Simulation summary

GGA-PBEsol gives diffusive transport of silicon along the Σ3[1-10](111) symmetric tilt GB in copper (fcc) (remark: the same calculation in r2SCAN missed its lab check) a segregation energy from its most stable site in bulk Cu (negative if bound) of -0.02 eV.